Computed values

Compound; Case; Functional; Remark; Segregation energy relative to a substitutional site in bulk Ir (negative = favorable segregation) [eV]
Zn-doped Ir Σ5 (310)[001] symmetric tilt grain boundary (fcc); on the most open Ir site of the GB, 1 solute/0.94 nm²; DFT (r2SCAN); this method missed its lab check; -0.31